Calculated properties

Task: estimate the r²SCAN+D3(BJ) result for monoclinic ordered TiPtS1.5Se2.5 (No. 6) (+2.25% strain applied along the [001] axis).
Answer: strain energy 0.768 meV atom⁻¹ and uniaxial stress σ (positive in tension) 0.549 GPa

Task: estimate the r2SCAN result for wurtzite zinc selenide ([11-20]–[1-100] shear strain: +3.6%).
Answer: strain energy 2.780 meV atom⁻¹ and shear stress τ 1.058 GPa

Q: What does CHGNet 0.3.0+D3(BJ) (machine-learned potential) give for As2SSe2 (R-3m) (+3% biaxial strain in the (0001) plane)?
A: The strain energy is 4.783 meV atom⁻¹ and the mean biaxial stress (tension positive) is 1.261 GPa.

Task: estimate the r²SCAN+D3(BJ)-ATM+SOC result for monoclinic silver tetrachloroaurate (No. 15) (biaxially strained by -2% in the (001) plane).
Answer: strain energy 1.106 meV atom⁻¹ and mean biaxial stress (tension positive) -0.385 GPa

Q: What does PET-OMAD-S+D3(BJ) (machine-learned potential) give for Hg3Zn2Te5 (I-4m2) (-1.2% uniaxial strain along [001])?
A: The strain energy is 0.316 meV atom⁻¹ and the uniaxial stress σ (positive in tension) is -0.281 GPa.

Task: estimate the MS2 result for InGa2AlP4 (P-42m) (+1% biaxial strain in the (001) plane).
Answer: strain energy 1.634 meV atom⁻¹ and mean biaxial stress (tension positive) 1.248 GPa

Q: What does LDA give for baddeleyite-type TiO2 (P21/c) (+1.5% shear strain between [100] and [010])?
A: The strain energy is 1.004 meV atom⁻¹ and the shear stress τ is 2.312 GPa.

Q: What does LDA give for Li2NaTaS4 (P-42m) (+1.5% biaxial strain in the (001) plane)?
A: The strain energy is 1.238 meV atom⁻¹ and the mean biaxial stress (tension positive) is 0.434 GPa.